First-principles data

According to LAK ΔSCF on r2SCAN geometries, an O atom (neighbours Ga at 1.90 Å (which has 4 O), Ga at 1.93 Å (4 O), Ga at 1.98 Å (5 O); 2.38 Å from the defect) at an O vacancy (charge 0; the missing O was bonded to 3 Ga; nearest metals Ga at 1.5 Å, Ga at 1.6 Å, Ga at 2.4 Å, In at 3.4 Å and Ga at 3.4 Å) in amorphous In-Ga oxide (In:Ga = 1:1) (remark: not checked against measurements; a learned potential made the glass) has a core-level O 1s binding-energy shift (relative to its element's mean in the defect-free film) of 0.68 eV.

According to r2SCAN ΔSCF, Ga on Al's site next to Zr on Al's site in alpha-Al2O3 [R-3c] (charge +1, atom: O with 2 Al at 1.87 to 1.88 Å, 1 Ga at 2.10 Å and 1 Zr at 2.14 Å, 2.1 Å from the defect) (remark: such values missed their lab check) has a core-level O 1s binding-energy shift (relative to the perfect crystal) of 0.26 eV, an initial-state part of the O 1s shift (relative to the perfect crystal) of 0.68 eV and a final-state (screening) part of the O 1s shift (relative to the perfect crystal) of -0.42 eV.

According to r2SCAN ΔSCF on HSE06 geometries, an O atom (bonded to 2 Si at 1.61 to 1.65 Å with an angle of 153°; 3.2 Å from the defect's centre; 0.4 Å into the amorphous SiO2 from the interface) at interstitial O (charge 0; 0.3 Å into the Si from the interface) in a stack of SiO2/Si(110) stack (remark: atoms' shifts narrowly missed their lab check; one small model of the interface) has a core-level O 1s binding-energy shift (relative to the mean line inside the amorphous SiO2 without the defect) of -0.88 eV.